First-principles data

## MnBi(10-10) on SrNb4O6(001)
r²SCAN+rVV10 results
interface separation energy: 0.889 J/m2
minimum distance across the interface d_min: 3.27 Å
contact potential difference: 3.04 eV

## Ru on SiGe(001)
DFT-r2SCAN results
energy per unit interface area: -0.163 J/m2